Calculated properties

amorphous HfO2 with 6.7 OH per nm², surface Hf atom (bonded to 6 O, and to F of the adsorbate; 3.3 Å below the adsorbate-free surface's top heavy atom) beside intact adsorbed CH3F, coverage 0.84 per nm² | PBEsol ΔSCF on r²SCAN+rVV10 geometries (remark: its lab check passed, but had no case like this; one small patch, and a learned potential made the glass; less sure for a transition metal in a compound) | core-level Hf 4f7/2 binding-energy shift (relative to the substrate's own line): 0.31 eV